Computed values

β-Si3N4(0001) with 6.0 NH2/nm² and 6.0 NH/nm², band of the N-H stretch of NH bonded to two Si (one mode per cell) at the reacting site after the step N-H* + HfI4 → N-HfI3* + HI, 1.5 nm² surface cell | rev-vdW-DF2 (remark: the product may have lower forms) | mean length of the stretching bonds 1.023 Å
α-cristobalite SiO2(101) with 4.9 single silanols per nm², band of the O-H stretch of OH bonded to Hf and Zr (one mode per cell) at the reacting site after the step Hf-O-H* + Zr(NMe2)4 → Hf-O-Zr(NMe2)3* + HNMe2 (earlier: HfCl4 binds at O-H and loses Cl as HCl, then H2O replaces the grafted group's Cl with OH, releasing HCl (three times)), 1.6 nm² cell | r2SCAN+rVV10 (remark: the product may have lower forms) | mean length of the stretching bonds 0.960 Å | Cartesian force constant between the bond's two atoms (along the bond) 50.5 eV/Å²